Calculated properties

SiO2 on Si(001) (model 3), Si dangling bond (backed by three Si, a centre of the Pb family) near the interface, 0.9 Å into the Si from interface 1, total charge +1, reaction: Si-F → bare Si + F in a nearby bond by HSE06 + transition-state theory with a kT/h prefactor (remark: one path at one site in one model; more than one step, with one saddle converged; not checked against measurements) => log₁₀ k₋ (k₋ in s⁻¹) at 125 °C -7.8, log₁₀ k₋ (k₋ in s⁻¹) at 400 °C 0.9
a Si dangling bond (backed by three Si) near the interface of SiO2 on Si0.75Ge0.25(001) strained to Si, 0.8 Å into the Si0.75Ge0.25 from interface 2, total charge 0, reaction: Si-F → bare Si + F in a nearby bond by r2SCAN + transition-state theory with a kT/h prefactor (remark: one path at one site in one model; the bonds that change differ from those named; the products have a lower arrangement; a lower spin state wasn't relaxed; not checked against measurements) => log₁₀ k₋ (k₋ in s⁻¹) at 125 °C 9.9, log₁₀ k₋ (k₋ in s⁻¹) at 400 °C 11.4